Simulation summary

ZnPt2MgLi4 [P-4m2, #115] by r2SCAN meta-GGA -> DOS at EF with SOC 0.27 per eV per atom, cohesive energy Ec including the spin-orbit interaction 3.01 eV atom⁻¹
Al9PdSr [P63/mmc, #194] by r2SCAN meta-GGA -> Sr-4d N(EF) per eV per Sr atom 0.27, Pd-4d N(EF) per eV per Pd atom 0.11, Al-3p N(EF) per eV per Al atom 0.21
CoCu2Sr2O7 [P1, #1] by r2SCAN+U -> per-atom electron population of the occupied Cu(3d) states 9.0, mean energy of the filled copper 3d states measured from the Fermi level -3.06 eV, per-atom electron population of the occupied Co(3d) states 6.9, mean energy of the filled cobalt 3d states measured from the Fermi level -4.80 eV, per-atom electron population of the occupied O(2p) states 5.0, mean energy of the filled oxygen 2p states measured from the Fermi level -2.75 eV
ZnSrOS [Pnma, #62] by r2SCAN meta-GGA -> E_hull 9 meV per atom, cohesive energy per atom 4.31 eV atom⁻¹, density 4.28 g/cc